{"compound": "initially bare amorphous HfO2, then modified (O replaced by 2 Cl: 7.5 per nm²)", "system": "recoil ejection of HfCl4 from the surface, kick along the outward normal to the group HfCl4 as a whole with ligands that it shared with its neighbours, which has 2 Hf-Cl and 1 Cl-Hf bonds to the surface and whose Hf lies 1.39 Å below the highest atom, 1.19 nm² cell at 0 K, one trajectory after a recoil of 5.693 eV", "method": "r²SCAN molecular dynamics", "remark": "a learned potential made the glass", "force pulling the HfCl4 back (at 251.04 fs) [eV/Å]": 1.12, "force pulling the HfCl4 back (at 299.03 fs) [eV/Å]": 0.36, "force pulling the HfCl4 back (at 353.03 fs) [eV/Å]": 0.49, "force pulling the HfCl4 back (at 410.03 fs) [eV/Å]": 0.31, "force pulling the HfCl4 back (at 470.03 fs) [eV/Å]": 0.29, "force pulling the HfCl4 back (at 536.03 fs) [eV/Å]": 0.05}